Simulation summary

When the reaction O-H* + Hf(MeCp)2Me2 → O-Hf(MeCp)2Me* + CH4 (Hf(MeCp)2Me2 = dimethylbis(methylcyclopentadienyl)hafnium) on amorphous HfO2 with 6.7 OH per nm² (1.19 nm² cell, gas at 10 Pa) is calculated with transition-state theory on ωB97M-V//r2SCAN+rVV10 (remark: r2SCAN+rVV10 missed its lab check on sticking probabilities; a higher saddle may lie on the way; an approximate top, which may be no true saddle; crowded by its periodic images; one patch of a glass that a learned potential made), the log10 of the net rate per site in s⁻¹ at 150 °C, for this reaction in the absence of competing ones is -1.6, the log10 of the net rate per site in s⁻¹ at 250 °C, for this reaction in the absence of competing ones is 0.5, the log10 of the net rate per site in s⁻¹ at 350 °C, for this reaction in the absence of competing ones is 0.1 and the log10 of the net rate per site in s⁻¹ at 450 °C, for this reaction in the absence of competing ones is -0.3.

When the reaction Ru(tmm)(CO)3 → Ru(tmm)(CO)3* (between the inhibitors; Ru(tmm)(CO)3 = tricarbonyl(trimethylenemethane)ruthenium) at a full inhibitor layer of acetylacetone (enol) (bound by Hacac → C5H7O2* + ½ H2; 2.5 per nm²), less one molecule per cell, on clean Ru(0001) surface (at a gas pressure of 10 Pa, in a 1.57 nm² simulation cell) is calculated with transition-state theory on rev-vdW-DF2//r2SCAN+rVV10 (remark: not checked against measurements; from a constrained structure, not a true saddle; the top may be a constrained point on the way into the layer; with estimated vibrations), the log10 of the net rate per site in s⁻¹ at 150 °C, for this reaction in the absence of competing ones is 3.0, the log10 of the net rate per site in s⁻¹ at 250 °C, for this reaction in the absence of competing ones is 2.3 and the log10 of the net rate per site in s⁻¹ at 350 °C, for this reaction in the absence of competing ones is 1.8.

When the band of the torsion of OH bonded to Si (2 modes per cell) at the reacting site before the step Hf-O-H* + HfCl4 → Hf-O-HfCl3* + HCl (earlier: HfCl4 binds at O-H and loses Cl as HCl, then H2O replaces the grafted group's Cl with OH, releasing HCl (three times)) on SiO₂(101) (α-cristobalite, 4.9 single silanols/nm²) (1.6 nm² surface cell) is calculated with r2SCAN+rVV10 (remark: such values missed their lab check in r2SCAN+rVV10), the mean harmonic wavenumber weighted by IR intensity is 828 1/cm.

When gaseous ZrOCl2 (name: dichlorooxozirconium) is calculated with binary-encounter-Bethe (BEB) theory on Hartree-Fock orbitals with an ωB97M-V threshold (remark: not checked against measurements; Hartree-Fock's electronic state may differ from DFT's), the electron-impact total ionization cross section (TICS) at 100 eV is 11.1 Å², the electron-impact total ionization cross section (TICS) at 200 eV is 8.90 Å², the electron-impact total ionization cross section (TICS) at 500 eV is 5.26 Å² and the electron-impact total ionization cross section (TICS) at 1000 eV is 3.20 Å².

We ran r²SCAN on a freestanding NW (wire axis ∥ [110], D = 1.48 nm) of CuAl₂ (copper dialuminide) (space group I4/mcm) (Al₆₈Cu₃₄ per period, 102 atoms in total) and found that its bond deficit of the ideal cut normalised to the bulk bond count (r_cut = 3.06 Å) is 16 % and its undercoordinated atom fraction (as cut, before relaxation) is 55 %.

When an O atom (of a hydroxyl; neighbours Ga at 1.99 Å (which has 5 O), Ga at 2.00 Å (4 O), In at 2.44 Å (6 O); H at 0.970 Å; 0.97 Å from the defect) at interstitial H (charge +1; as a hydroxyl; nearest metals Ga at 2.5 Å, Ga at 2.6 Å, In at 2.9 Å, In at 3.3 Å and Zn at 3.5 Å) in amorphous 1:3:2 indium-gallium-zinc oxide is calculated with LAK ΔSCF on r2SCAN geometries (remark: a learned potential made the glass; without the cell's charged background, about 0.2 eV higher per unit of positive charge), the ΔBE(O 1s) relative to the O mean in the defect-free film is 2.43 eV.

We ran r²SCAN on an In atom (bonded to 6 O and 1 H; to 7 O without the defect; 2.45 Å from the defect) at interstitial H (charge -1; as H on metal; nearest metals In at 1.9 Å, In at 2.2 Å, In at 2.5 Å, In at 2.6 Å and Zn at 3.2 Å) in amorphous In-Ga-Zn oxide (In:Ga:Zn = 4:1:1) (remark: not checked against measurements; a learned potential made the glass; usually not the lowest form at this charge; includes a lasting rearrangement of the glass; without the cell's charged background, about 0.2 eV higher per unit of positive charge; with the core hole its sign may differ) and found that its In 1s binding energy shift without final-state effects, relative to the In average in the defect-free film is 0.10 eV and its defect-induced initial-state shift in the In 1s binding energy of the same atom is -0.01 eV.

When the gas-phase ion-pair formation e⁻ + SiMe(NHMe) → SiMe⁻ + NHMe⁺ (rearranged) + e⁻ is calculated with r2SCAN-D4//ωB97X-D3(BJ) (remark: not checked against measurements), the 0 K thermochemical threshold energy is 9.27 eV.

We ran rev-vdW-DF2//r2SCAN+rVV10 on the etch step (*Si)2(*SiH)SiCl + HCl(g) → (*Si)(*SiH)SiCl2 + *SiH (HCl breaking the Si-Si back bond) on Si(100)(2×1)-H, one H atop each dimer atom (1.18 nm² supercell) (remark: r2SCAN+rVV10 missed its lab check on barriers; other bonds change too) and found that its activation energy from the adsorbed state is 1.41 eV, its transition-state energy vs. reactants at infinite separation is 1.22 eV, its transition-state energy relative to the final state, ETS − EFS is 1.33 eV and its effective barrier, defined as the largest rise from any state to a later state is 1.41 eV.

When the gas-phase dissociation InHMeCl⁻ → InHCl⁻ + CH3 is calculated with ωB97M-V//ωB97X-D3(BJ) (remark: not checked against measurements), the energy of dissociation at 0 K is 1.46 eV.

When the reaction In* + 3 F* + 3 Hhfac(g) → In vacancy + In(hfac)3(g) + 3 HF(g) at a top In atom (originally bonded to 3 O and 3 F) on fluorinated bixbyite In₂O₃(111) with 3.4 F/nm² (1.78 nm² supercell) is calculated with rev-vdW-DF2//r2SCAN+rVV10 (remark: r2SCAN+rVV10 missed its lab check on which materials etch), the net reaction energy per atom removed is 3.95 eV.

When the reaction HfCl₃(OSiH₃)(g) + e⁻ → HfCl₂(OSiH₃)⁺(g) + Cl(g) + 2e⁻ is calculated with CCSD(T)//ωB97X-D3(BJ) (remark: not checked against measurements), the 0 K thermochemical threshold energy is 12.56 eV.

We ran r2SCAN with HSE06 band edges on a Hf-on-Ba substitution (Hf_Ba) in tetragonal barium titanate (space group P4mm) (at the chemical-potential limit giving the lowest formation energy, Δμ(Hf) = -2.57 eV, Δμ(Ba) = -2.29 eV (elemental references)) (remark: the perfect host is probably unstable at 0 K; not checked against measurements) and found that its E_form at the VBM (q = +2) is -4.60 eV and its formation energy (EF = Eg/2) is -1.30 eV.

When the reaction SiH2Cl2* → SiHCl2* + H* on Si-terminated CoSi2(111) precovered with 6.3 CH2CHCH2 per nm² (supercell area of 1.12 nm²) is calculated with rev-vdW-DF2 (remark: not checked against measurements; the surface itself rearranges; an adsorbed state may be short-lived; the search may have missed a lower arrangement of the layer), the ΔEr (each adsorbed species calculated separately) is 1.37 eV.

We ran ωB97M-V//ωB97X-D3(BJ) on gaseous Co(CO)2(NO) (name: dicarbonyl(nitrosyl)cobalt) (remark: not checked against measurements; unsure, as CCSD(T) disagrees; spin-contaminated) and found that its ionization energy (adiabatic) is 7.26 eV and its negative-ion vertical detachment energy is 1.97 eV.

When the gas-phase dissociation InBr3(thf) → InBr3 + THF (thf: tetrahydrofuran) is calculated with B2GP-PLYP-D3(BJ)//ωB97X-D3(BJ) (remark: not checked against measurements), the bond strength (BDE, 0 K) is 1.17 eV.

We ran a collision-limit estimate on PBE0-D3(BJ) on the gas-phase reaction COF2 → CF2 + O (remark: not checked against measurements) and found that its common logarithm of an upper bound on the high-pressure-limit rate constant in s⁻¹ at 200 °C is -56.7, its common logarithm of an upper bound on the high-pressure-limit rate constant in s⁻¹ at 300 °C is -43.7 and its common logarithm of an upper bound on the high-pressure-limit rate constant in s⁻¹ at 400 °C is -34.6.

When the reaction HfCpCl3 → Hf(C5H5)Cl2* + Cl* (HfCpCl3 = trichloro(cyclopentadienyl)hafnium) at a full inhibitor layer of aniline (bound by aniline → C6H6N* + ½ H2; 2.0 per nm²), less one molecule per cell, on clean W(110) surface (surface cell area 1.48 nm²) is calculated with optB88-vdW//r2SCAN+rVV10 (remark: not checked against measurements), the ΔE_rxn (separated reactants → adsorbed products) is -2.49 eV.

We ran PBE0-D3(BJ)//ωB97X-D3(BJ) on the gas-phase bond fission of RhOI yielding RhO + I (remark: not checked against measurements) and found that its bond strength (BDE, 0 K) is 2.33 eV.

We ran HSE06 ΔSCF on r2SCAN geometries on a hydroxyl's O at interstitial H (charge -1; with two electrons trapped on metals) in indium gallium oxide (amorphous, 1 In per 1 Ga) (remark: a learned potential made the glass; without the cell's charged background, about 0.2 eV higher per unit of positive charge; some sites may ionize in a larger cell; some sites aren't minima in HSE06; most sites include a lasting rearrangement of the glass; most sites are probably less stable than at charge +1) and found that its ΔBE(O 1s) vs. the defect-free film's O mean, avg. of the 3 sites bonded to 1 In + 2 Ga is 1.13 eV.

We ran harmonic transition-state theory on optB88-vdW//rev-vdW-DF2 on the reaction RhCp(CO)* → Rh(CO)* + (Cp)* on Rh(111) (remark: the same calculation in rev-vdW-DF2 missed its lab check on barriers; DFT didn't follow the whole path) and found that its log₁₀ of the forward rate constant kf (s⁻¹) at 200 °C is 6.6, its log₁₀ of the forward rate constant kf (s⁻¹) at 300 °C is 7.8, its log₁₀ of the forward rate constant kf (s⁻¹) at 400 °C is 8.6 and its log10 of the reverse rate constant in s⁻¹ at 300 °C, per site at unit coverages is 7.1.

We ran scalar-relativistic Hartree-Fock on a free pair of neutral calcium and molybdenum atoms (lowest potential curve found, separated-atom asymptote set to zero) (remark: not checked against measurements) and found that its V(r = 0.25 Å) is 8904.3 eV, its V(r = 0.3 Å) is 5907.5 eV, its V(r = 0.35 Å) is 4072.1 eV, its V(r = 0.4 Å) is 2815.9 eV, its V(r = 0.45 Å) is 2018.8 eV and its V(r = 0.5 Å) is 1492.2 eV.

We ran rev-vdW-DF2 on the reaction CCCC* → 2 C2* on Ru/Si-terminated CsCl-type RuSi(110) and found that its C–C distance at the transition state (breaking bond) is 1.94 Å, its TS imaginary mode frequency with a frozen slab (absolute value) is 483 1/cm, its Bader charge on the adsorbate in the transition state (net) is -3.28 e and its ΔE_ZPE‡ for the forward reaction is -0.07 eV.

When the aqueous conversion of [Zr(NH2O)(OH)3(H2O)2] (distorted pentagonal bipyramidal, singlet, ligand bound by 1 O on N and 1 amine N) to [Zr(NH2OH)(OH)4(H2O)] (octahedral, singlet, ligand bound by 1 O on N, protonated at amine N) (balanced by liquid water; ligand, in any protonation state: hydroxylamine) is calculated with ωB97M-V/SMD//B3LYP-D4 with no outer waters (remark: not checked against measurements), the Gibbs energy change under standard-state conditions at 25 °C is -4.1 kJ/mol.

When Cr at an interstitial site (Crᵢ) in corundum-type gallium oxide (under the most favourable growth conditions for the dopant, Δμ_Cr = -1.13 eV relative to the elemental phase) is calculated with r2SCAN with HSE06 band edges (remark: a lower state may be missing; not checked against measurements), the E_form at the VBM (q = +2) is -3.33 eV.

When the gas-phase reaction FeCpI(CO)2 → FeI(CO)2 + Cp is calculated with PBE0-D3(BJ), the shortest Fe–C bond distance to the departing ligand in the reactant is 2.068 Å, the max. Fe-C bond length, leaving ligand in reactant is 2.110 Å, the Wiberg-Mayer bond order to the leaving group (total) is 1.37, the atoms-in-molecules (AIM) charge on the leaving ligand in the reactant is -0.13 e and the vertical electronic dissociation energy (unrelaxed fragments) is 425 kJ/mol.

When a free pair of neutral tungsten and lead atoms (lowest potential curve found, separated-atom asymptote set to zero) is calculated with scalar-relativistic CCSD(T) (remark: not checked against measurements; lacks spin-orbit coupling, which matters here), the V(r = 1.2 Å) is 147.2 eV, the V(r = 1.3 Å) is 97.56 eV, the V(r = 1.4 Å) is 64.84 eV, the V(r = 1.5 Å) is 42.51 eV, the V(r = 1.6 Å) is 27.70 eV and the V(r = 1.8 Å) is 11.13 eV.

We ran PBE0-D3(BJ)//ωB97X-D3(BJ) on the gas-phase ligand exchange Rh(cod)Cp + AlCl3 → Rh(cod)Cl + AlCpCl2 (cod: 1,5-cyclooctadiene) (remark: not checked against measurements) and found that its enthalpy of the singlet transition state for step 1 of 2 relative to the separated reactants at 298 K is -23.4 kJ/mol.

When the gas-phase reaction Hf(CH3)2Cp2 + cyclo[NHSiH2NHSiH2] → Hf(cyclo[NSiH2NHSiH2])(CH3)Cp2 + CH4 (second reactant: a molecular model of a silazane ring of two Si; surface modeled: silicon nitride) is calculated with r2SCAN-D4//ωB97X-D3(BJ) (remark: not checked against measurements; a structure keeps a stray imaginary mode), the ΔH_rxn at 298 K is -140.4 kJ/mol.

We ran r2SCAN on HSE06 geometries on a vacancy of Al next to interstitial H in wurtzite AlN (space group P63mc) (charge 0, spin 1, about Cs symmetry, nucleus: Al with 4 N at 1.87 to 1.89 Å, 1.87 Å from the atom with the most spin, mean of 2 alike, the higher in isotropic coupling's size of 2 such) (remark: the isotropic part lacks core polarization) and found that its ²⁷Al isotropic hyperfine coupling constant is -13.7 MHz and its b(²⁷Al) = (A∥ − A_iso)/2 is 0.51 MHz.

When the step running along [0-11] that results from misorientation towards (100) on the (211) surface of Mo (molybdenum) (space group Im-3m) (Mo atom coordinated by 7 atoms within 3.25 Å, non-reconstructed (833) vicinal with single-height steps separating terraces of width 9.9 Å) is calculated with GGA-PBEsol, the z − z_bulk (z along the outward normal of the vicinal surface) is -0.21 Å, the mean bond-length relaxation (d − d_bulk)/d_bulk is -3.5 % and the occupied d-band center relative to the Fermi level is -2.10 eV.

When an In vacancy near the interface of amorphous HfO2 on amorphous In3GaZn2O8 (3.2 Å into the amorphous In3GaZn2O8 from interface 1) is calculated with HISS (remark: one site in one model; the glass itself may hold the carrier; includes a wider rearrangement of the stack; a broken-symmetry spin state; the same calculation in HSE06 missed its lab check), the ε(+2/+1) − E_VBM, a-In₃GaZn₂O₈ is 0.46 eV.